We ran r2SCAN meta-GGA on C1 Ti3 Tl1 (#221) and found that its average volume per atom is 15 Å3/atom.

We ran the RPA on the volume (on r2SCAN's orbitals) on KCaSiO3(OH) (P21) and found that its volume in the random-phase approximation is 12.68 Å3/atom.

When Ba3 Na4 P4 (#71) is calculated with the RPA on formation and cohesion (on r2SCAN's orbitals), the RPA cohesive energy is 2.95 eV atom⁻¹ and the formation energy in the random phase approximation is -0.88 eV atom⁻¹.

We ran r2SCAN meta-GGA on Cu1 Fe3 Pd4 (#123) and found that its enthalpy of formation is -0.1 eV atom⁻¹.

When Ba2 I2 O1 (#72) is calculated with r2SCAN meta-GGA, the average volume per atom is 37 Å3/atom.

When BaHo2Te4 (Pnma) is calculated with r2SCAN+rVV10, the G is 24 GPa and the elastic modulus is 61 GPa.

When Hf3SiO8 (C2) is calculated with r2SCAN meta-GGA, the total magnetic moment per atom is 0.0 Bohr magnetons per atom.

When TaMoO4 (Cmmm) is calculated with r2SCAN meta-GGA, the average volume per atom is 12 Å3/atom.